[r2SCAN molecular dynamics] initially clean Mo(110) surface with Br at a coverage of 3.6 × 10¹⁴ cm⁻², recoil ejection of MoBr from the surface, recoil of 9.744 eV along the outward normal given to the entire MoBr group with the ligands it shares with neighbours, 10 Mo–Mo and 2 Br–Mo surface bonds, Mo 2.07 Å beneath the top atom, cell area 0.84 nm², 0 K, one trajectory: mag. moment on the MoBr (atomic spheres, 169.7 fs) = 3.90 Bohr magnetons, mag. moment on the MoBr (atomic spheres, 229.36 fs) = 4.04 Bohr magnetons, mag. moment on the MoBr (atomic spheres, 313.36 fs) = 4.05 Bohr magnetons